Simulation summary

compound & symmetry & system & method & remark & result \\
\hline
InSb & F-43m & Ti on In's site at the intrinsic stacking fault on (111), charge +1 & PBEsol on rescaled r²SCAN geometries (VASP) & not checked against measurements; uncertain by about 0.005 eV from the potential step across the fault & dopant segregation energy at the site closest to the fault plane, taken from the side of the polar fault with the lower dopant energy, negative values meaning segregation is favored -0.095 eV \\
scandium trialuminide & Pm-3m & substitutional Mn on the Sc site at a superlattice intrinsic stacking fault on the (111) plane, displacement vector 1/3[-1-12] & r2SCAN & not checked against measurements; the reference site may not be converged & segregation energy at the site closest to the fault plane (negative = bound) -0.182 eV; Δγ per 1% of sites (dilute random solution estimate) -2.7 mJ/m² \\
substitutional Sn at the Ir site 0.6 Å below the Si-terminated IrSi(011) surface & - & axis convention b < a < c, Sn relaxes away from the substitutional site & BEEF-vdW on rescaled rev-vdW-DF2 geometries & the same calculation in rev-vdW-DF2 missed its lab check on pure metals; metastable, as the impurity lies lower away from the site; reference state: a whole plane shifted sideways, so it may depend on the slab's size; reference state: metastable, as a structure with a displaced host atom lies lower & ΔE_seg (this site minus the equivalent site at 3.5 Å depth) -1.85 eV \\
substitutional Al at the Si site 0.4 Å below the Sc-terminated ScSi(010) surface & - & axes c < a < b & r²SCAN+rVV10 on rescaled rev-vdW-DF2 geometries & the same calculation in rev-vdW-DF2 missed its lab check on pure metals; run without spin, though it may be magnetic; reference state: run without spin, though it may be magnetic & ΔE_seg (this site minus the equivalent site at 5.4 Å depth) -0.29 eV \\
InAs & F-43m & interstitial Na at the antiphase boundary on (110), after sliding sideways from the ideal structure, charge +1 & PBEsol on r²SCAN geometries & not checked against measurements & E_seg at the most favorable fault site, negative for attraction to the fault 0.053 eV; segregation energy at the lowest-energy site near the fault (negative = bound) -0.019 eV \\
aluminium nitride & P6_3mc & O substituting for N at a prismatic stacking fault (PSF) on (11-20), R = 1/2[1-101], q = +1 & r2SCAN & not checked against measurements & segregation energy at the site closest to the fault plane (negative = bound) -0.267 eV \\
carborundum & F-43m & tellurium replacing silicon at the intrinsic stacking fault on the (111) plane, in the q = 0 charge state & PBEsol on rescaled r²SCAN geometries (VASP) & not checked against measurements; the charge may not stay on the guest; a lower structure may be missing & segregation energy at the site closest to the fault plane (negative = bound) 0.674 eV; segregation energy at the lowest-energy site near the fault (negative = bound) 0.300 eV \\
ruthenium monoaluminide & Pm-3m & substitutional Zr on the Al site at the [001](110) unstable stacking fault & PBEsol on r²SCAN geometries & not checked against measurements; the reference site may not be converged; the straight path's top, though a path that relaxes sideways is lower & segregation energy at the site closest to the fault plane (negative = bound) 0.165 eV; segregation energy at the lowest-energy site near the fault (negative = bound) -0.008 eV \\
gallium mononitride & P6_3mc & Cd substituting for Ga at the I2 intrinsic stacking fault on (0001), in the q = -1 charge state & HSE06 on r²SCAN geometries & not checked against measurements & dopant segregation energy at the site closest to the fault plane, taken from the side of the polar fault with the lower dopant energy, negative values meaning segregation is favored 0.074 eV; dopant segregation energy at the most favorable site near the fault, taken from the side of the polar fault with the lower dopant energy, negative values meaning segregation is favored 0.011 eV \\
molybdenum & Im-3m & substitutional S on the Mo site at the maximum of the generalized stacking fault energy (GSFE) curve for 1/2[11-1] slip on the (112) plane & r2SCAN & not checked against measurements & segregation energy at the site closest to the fault plane (negative = bound) -1.679 eV \\
metallic silver & Fm-3m & F interstitial at the (111) ISF & PBEsol on rescaled r²SCAN geometries (VASP) & not checked against measurements & E_seg at the most favorable fault site, negative for attraction to the fault -0.160 eV \\
elemental ruthenium & Fm-3m & Al_Ru at the (111) CTB & r2SCAN & not checked against measurements; the reference site may not be converged & segregation energy at the site closest to the fault plane (negative = bound) 0.074 eV; segregation energy at the lowest-energy site near the fault (negative = bound) -0.070 eV \\
aluminium & Fm-3m & substitutional Ru on the Al site at the maximum of the generalized stacking fault energy (GSFE) curve for 1/6[11-2] slip on the (111) plane & r2SCAN & not checked against measurements & segregation energy at the site closest to the fault plane (negative = bound) 0.117 eV; segregation energy at the lowest-energy site near the fault (negative = bound) -0.058 eV; Δγ per 1% of sites (dilute random solution estimate) 6.7 mJ/m² \\
nickel monoaluminide & Pm-3m & tungsten on an aluminum site at an antiphase domain boundary lying on (112), displacement vector 1/2[11-1] & PBEsol on r²SCAN geometries & not checked against measurements & segregation energy at the site closest to the fault plane (negative = bound) -0.527 eV \\
F in place of one Ti atom 2.2 Å below the TiN(100) surface & - & F does not stay on-site when relaxed & rev-vdW-DF2 & this method missed its lab check on pure metals; metastable, as a structure with a displaced host atom lies lower; reference state: run without spin, though it may be magnetic & ΔE_seg (this site minus the equivalent site at 4.2 Å depth) -0.80 eV \\
Hf & P63/mmc & Ta on Hf's site at the I2 stacking fault on (0001) & RPBE on r²SCAN geometries & not checked against measurements & segregation energy at the site closest to the fault plane (negative = bound) -0.155 eV \\
MoSi2 & I4/mmm & Fe on Mo's site at the stacking fault on (110), with a shift of 1/4[1-11] & r2SCAN & not checked against measurements & segregation energy at the site closest to the fault plane (negative = bound) 0.296 eV; segregation energy at the lowest-energy site near the fault (negative = bound) -0.038 eV \\
GaSb & F-43m & Si on Ga's site at the antiphase boundary on (110), charge +1 & PBEsol on rescaled r²SCAN geometries (VASP) & not checked against measurements & segregation energy at the site closest to the fault plane (negative = bound) -0.173 eV \\
indium mononitride & P6_3mc & Tl_In at the (0001) I1 stacking fault, in the q = 0 charge state & r2SCAN & not checked against measurements & segregation energy at the site closest to the fault plane (negative = bound) -0.016 eV; segregation energy at the lowest-energy site near the fault (negative = bound) -0.027 eV; Δγ per 1% of sites (dilute random solution estimate) -0.4 mJ/m² \\
C & Fd-3m & Te on C's site at the coherent twin boundary on (111), charge 0 & r2SCAN & not checked against measurements; a lower structure may be missing & segregation energy at the site closest to the fault plane (negative = bound) -0.476 eV; segregation energy at the lowest-energy site near the fault (negative = bound) -0.644 eV; Δγ per 1% of sites (dilute random solution estimate) -7.6 mJ/m² \\
platinum & Fm-3m & scandium replacing platinum at the intrinsic stacking fault on the (111) plane & r2SCAN & not checked against measurements & segregation energy at the site closest to the fault plane (negative = bound) -0.085 eV; segregation energy at the lowest-energy site near the fault (negative = bound) -0.120 eV \\
titanium disilicide & Fddd & Se substituting for Si at the (001) stacking fault, 1/4[110] shift, indexed in the cell with c > a > b & PBEsol on r²SCAN geometries & not checked against measurements & segregation energy at the site closest to the fault plane (negative = bound) -0.174 eV \\
boron nitride & F-43m & Cu in an interstitial site at the coherent twin boundary with (111) twin plane, rotation twin, q = +1 & PBEsol on r²SCAN geometries & not checked against measurements & minimum segregation energy over sites in the planar fault, for the side of the polar fault on which the defect has the lower energy, negative if bound to the fault -0.594 eV \\
gallium monophosphide & F-43m & silicon on a phosphorus site at an antiphase domain boundary lying on (110), after in-plane rigid-body translation from the ideal configuration, in the -1 charge state & HSE06 on r²SCAN geometries (VASP) & not checked against measurements; the reference site may not be converged & segregation energy at the site closest to the fault plane (negative = bound) -0.518 eV \\
TaSi2 & P6222 & Ga on Si's site at the stacking fault on (0001), with a shift of 1/6[2-1-10] & r2SCAN & not checked against measurements & segregation energy at the site closest to the fault plane (negative = bound) 0.036 eV; Δγ per 1% of sites (dilute random solution estimate) 5.2 mJ/m² \\
rhenium & P6_3/mmc & Cd substituting for Re at the I2 intrinsic stacking fault on (0001) & RPBE on r²SCAN geometries & not checked against measurements; the reference site may not be converged & segregation energy at the site closest to the fault plane (negative = bound) -0.042 eV; segregation energy at the lowest-energy site near the fault (negative = bound) -0.058 eV \\
substitutional Zn at the Si site 0.6 Å below the Co/Si-terminated CoSi(100) surface & - & - & BEEF-vdW on rescaled rev-vdW-DF2 geometries & the same calculation in rev-vdW-DF2 missed its lab check on pure metals & ΔE_seg (this site minus the equivalent site at 4.4 Å depth) -0.27 eV \\
osmium & P6_3/mmc & S substituting for Os at the I2 intrinsic stacking fault on (0001) & PBEsol on r²SCAN geometries & not checked against measurements; the reference site may not be converged; a lower structure may be missing & segregation energy at the site closest to the fault plane (negative = bound) -0.503 eV \\
substitutional Sb at the Nb site 1.2 Å below the Si-terminated NbSi2(10-12) surface & - & Sb does not stay on-site when relaxed & BEEF-vdW on rescaled rev-vdW-DF2 geometries & the same calculation in rev-vdW-DF2 missed its lab check on pure metals; reference state: metastable, as a structure with a displaced host atom lies lower & ΔE_seg (this site minus the equivalent site at 4.1 Å depth) -3.23 eV \\
gallium monoarsenide & F-43m & C_Ga at the (111) CTB, rotation twin, q = +1 & PBEsol on rescaled r²SCAN geometries (VASP) & not checked against measurements; uncertain by about 0.005 eV from the potential step across the fault & dopant segregation energy at the site closest to the fault plane, taken from the side of the polar fault with the lower dopant energy, negative values meaning segregation is favored 0.018 eV; dopant segregation energy at the most favorable site near the fault, taken from the side of the polar fault with the lower dopant energy, negative values meaning segregation is favored -0.039 eV \\
Si in place of one Rh atom 0.8 Å below the Si-terminated MnP-type RhSi(011) surface & - & unit cell with b < a < c & rev-vdW-DF2 & this method missed its lab check on pure metals; metastable, as a structure with a displaced host atom lies lower; reference state: a whole plane shifted sideways, so it may depend on the slab's size & ΔE_seg (this site minus the equivalent site at 3.3 Å depth) -0.53 eV \\
boron monophosphide & F-43m & S_P at the (111) CTB, rotation twin, q = +1 & HSE06 on r²SCAN geometries (VASP) & not checked against measurements; uncertain by about 0.005 eV from the potential step across the fault & dopant segregation energy at the site closest to the fault plane, taken from the side of the polar fault with the lower dopant energy, negative values meaning segregation is favored 0.056 eV; dopant segregation energy at the most favorable site near the fault, taken from the side of the polar fault with the lower dopant energy, negative values meaning segregation is favored -0.003 eV \\